Calculated properties

r2SCAN gives a (10$\bar{1}$1)-oriented surface of Zn$_{2}$CaSb$_{2}$ (P$\bar{3}$m1) (6.8 Å thin film) a valence band maximum below the vacuum level of 4.30 eV. r2SCAN+SOC gives the (10-10) surface of CsNa2Bi (P-3m1) (9.7 Å film) a valence band maximum below the vacuum level of 1.81 eV. r2SCAN+D3(BJ) gives an ultrathin sheet of Ti$_{2}$ZrSe$_{6}$ a valence band maximum below the vacuum level of 5.55 eV. HISS gives $\mathrm{Ga_{Cu}}$ in a sheet of CrCu$_{2}$Se$_{4}$ (substituted fraction x = 1/8) (remark: doubtful) a valence band maximum below the vacuum level of 6.05 eV. HSE06 predicts that the (100) surface of CdZnS2 (P-4m2) (17.7 Å film) has a valence band maximum below the vacuum level of 6.59 eV. r2SCAN gives the (11-20) surface of Mg2Cd3S5 (R-3m) (7.5 Å film) a valence band maximum below the vacuum level of 5.41 eV. r2SCAN predicts that a (100) surface slab of Ca$_{4}$GeS$_{5}$ (film thickness ~9 Å, plane indexed on the ordered lattice, Pb replacing the outermost Ca atoms) has a valence band maximum below the vacuum level of 4.49 eV. HSE06 gives a (100)-oriented surface of orthorhombic VCaO$_{3}$ (10.6 Å thin film) a valence band maximum below the vacuum level of 4.86 eV. rev-vdW-DF2 gives an ultrathin sheet of silicon monotelluride (Cmc2$_{1}$) (3L) a valence band maximum below the vacuum level of 4.48 eV. HISS gives the (010) surface of Ag2TlAsS4 (I222) (16.9 Å film) (remark: doubtful: the cells may differ in a second way, such as a distortion that only some of them made, so their differences needn't come from the stated change) a valence band maximum below the vacuum level of 6.29 eV. SCAN gives a (110)-oriented surface of ordered PbSnS$_{1.5}$Se$_{0.5}$ (P4mm) (14.7 Å thin film) a valence band maximum below the vacuum level of 4.16 eV. PBEsol gives the (0001) surface of hexagonal K3Bi (P63/mmc) (21.7 Å film) a valence band maximum below the vacuum level of 2.42 eV. HSE06@PBE predicts that a (010)-oriented surface of SiGe$_{2}$N$_{4}$ (P2$_{1}$/m) (4.5 Å thin film) has a valence band maximum below the vacuum level of 6.82 eV. r2SCAN predicts that a (11$\bar{2}$0)-oriented surface of ordered Sn$_{0.2}$Ge$_{0.8}$Se$_{0.8}$Te$_{0.2}$ (R3m) (6.0 Å thin film) has a valence band maximum below the vacuum level of 5.21 eV. r2SCAN predicts that a (100)-oriented surface of TaMg$_{2}$N$_{3}$ (Cmc2$_{1}$) (5.1 Å thin film) has a valence band maximum below the vacuum level of 4.71 eV. rVV10 predicts that an ultrathin sheet of SnPbSe$_{2}$ (R3m) (1 layer thick) (remark: doubtful) has a valence band maximum below the vacuum level of 5.67 eV.